DFT results

[HISS] interstitial H in amorphous In-Ga-Sn-Zn oxide (In:Ga:Sn:Zn = 2:1:1:2), Fermi level at the conduction band minimum, against ½H2 (remark: a learned potential made the glass; not checked against measurements): standard deviation over sites of the formation energy (charge +1) = 0.28 eV, standard deviation over sites of the formation energy (charge -1, counting only the hydride at -1) = 0.35 eV